Calculations on rhombohedral antimony in R$\bar{3}$m, #166 (+1.5% (0001) biaxial strain) with PET-MAD-S 1.6 (machine-learned potential) yield a lowest optical phonon at the zone centre (negative if imaginary) of 112.3 cm⁻¹.